At the r2SCAN+rVV10 with HSE06 band edges level, orthorhombic Mg2SiO4(100) covered by γ-Li3PO4(100) shows a band offset VBM(film) − VBM(substrate) of -0.991 eV and a band offset CBM(film) − CBM(substrate) of 0.191 eV.

According to r2SCAN+rVV10 with HSE06 band edges, cubic MnS(100) covered by rhombohedral Al2O3(11-23) has a band offset VBM(film) − VBM(substrate) of -3.29 eV and a band offset CBM(film) − CBM(substrate) of 2.09 eV.

According to r2SCAN+rVV10 with HSE06 band edges, rhombohedral RbPrSe2(10-11) covered by cubic NaCl(100), coincidence cell 2 (remark: 4f levels left out) has a band offset VBM(film) − VBM(substrate) of -2.67 eV and a band offset CBM(film) − CBM(substrate) of 1.50 eV.

At the r2SCAN+rVV10 with HSE06 band edges level, B1 KI(110) covered by rock-salt LiF(100) shows a band offset VBM(film) − VBM(substrate) of -3.43 eV and a band offset CBM(film) − CBM(substrate) of 3.71 eV.